Within DFT (PBE), a sheet of W2Se3S (+3% uniaxial strain along a shortest lattice vector) is found to have a lattice constant a of 6.766 Å, a length of lattice vector b of 11.31 Å, an average distance from each atom to its closest neighbor of 2.480 Å, a distance between the outermost atomic planes of 3.423 Å, a smallest first-neighbour distance of tungsten of 2.406 Å and a maximum first-shell bond length around tungsten of 2.572 Å. the copper cobalt chromium oxide CuCo$_{3}$Cr$_{4}$O$_{12}$ (space group R3) was studied in PBE+U, where its magnetic moment per atom equals 0.80 μ_B/atom. W3ReS4Se4 (space group P3m1, no. 156) ((0001) in-plane biaxial strain of +2%) was studied in rev-vdW-DF2, where its cell volume per atom equals 19.8 Å3/atom. the aluminum molybdenum oxide Al$_{6}$MoO$_{12}$ (space group R$\bar{3}$) (sheared by +1.12% between the [11$\bar{2}$0] and [1$\bar{1}$00] axes) was studied in r2SCAN meta-GGA (remark: doubtful), where its CBM effective mass equals 6.66 m_e.